First-principles data

* Si3Ge (P-4m2) doped with vanadium to 7.5×10²⁰ cm⁻³ (6.25% of the germanium sites), neutral dopants arranged periodically in an ordered alloy, fixed undoped r2SCAN cell, without spin-orbit interaction: DFT-r2SCAN (remark: not checked against measurements) Ē(V d, majority spin, VB) − E_VBM -0.61 eV, bottom of the majority-spin V d level in the valence band (above the valence band edge) -1.32 eV, top of the majority-spin V d level in the valence band above the valence band edge -0.22 eV, occupation of the V d state in the valence band, majority-spin channel 100 %, share on V of the majority-spin V d level in the valence band 52 %